formula  symmetry  functional  result
Sc2InN  R-3m  r²SCAN  electrons per atom (filled shells, Sc 3d) 1.6; band centre from the Fermi level (filled shells, Sc 3d) -2.37 eV; electrons per atom (filled shells, In 5s) 1.2; band centre from the Fermi level (filled shells, In 5s) -5.27 eV; electrons per atom (filled shells, In 5p) 2.3; band centre from the Fermi level (filled shells, In 5p) -2.31 eV
Au3Zn7  C2/m  r²SCAN  nearest neighbours (Au–Zn) 2.68 Å; nearest neighbours (Zn–Zn) 2.72 Å
PdTi3O  Cmcm  r²SCAN  formation energy -1.40 eV/atom
Ce2GeNbN5  Cmc21  HSE06  sizes of the largest moments within atomic spheres (Ce) 0.85 μB
AlInZnTe4  I-4  r²SCAN+rVV10 shifted to the HSE06 gap  refractive index at long wavelengths 2.84; electronic permittivity 8.09; refractive index at 589 nm 3.29; birefringence at long wavelengths 0.067; birefringence at 589 nm 0.165; onset of direct absorption at 1 per μm 2.21 eV
In6RhGe2  P-62m  r²SCAN  width of hyperbolic range 0.00 eV; mean interband ε2 from 800 to 2500 nm 66
technetium tetrachloride  Pbca  r²SCAN+rVV10 shifted to the HSE06 gap  refractive index at 589 nm (along a) 2.32; refractive index at 589 nm (along b) 2.28; refractive index at 589 nm (along c) 2.31
ZrY3Cs3S8  R-3m  r²SCAN+rVV10  distance to the next valence band 0.00 eV
USr2K3S6  C2/m  r²SCAN+rVV10 shifted to the HSE06 gap  refractive index at long wavelengths 2.04; electronic permittivity 4.16; refractive index at 589 nm 2.12; birefringence at long wavelengths 0.059; birefringence at 589 nm 0.073; Abbe number 16
RbMgHF2  P4/mmm  HSE06  calculated least direct gap 7.03 eV; calculated band gap with spin-orbit coupling 6.92 eV
KZnBH4Cl2  P21/m  HSE06  calculated least direct gap 6.50 eV; calculated band gap with spin-orbit coupling 6.48 eV
SnIrU  P-62m  r²SCAN  formation energy -0.66 eV/atom
Al13La4  C2/m  r²SCAN  elastic constant (C46) -8.0 GPa
CsAgBrF  P63mc  r²SCAN + spin-orbit coupling  valence spin splitting 0.00 meV; valence spin splitting coefficient α 0.09 eV Å; conduction spin splitting 0.00 meV; conduction spin splitting coefficient α 0.09 eV Å
NiEr3Si3  C2/m  r²SCAN  interband ε2 (3 eV) 13; interband ε2 (5 eV) 9.3
La2Cu3Si3  Amm2  r²SCAN  absorption of a small sphere in water (400 to 700 nm) 15 μm²/μm³; absorption of a small sphere in water (700 to 1350 nm) 6.3 μm²/μm³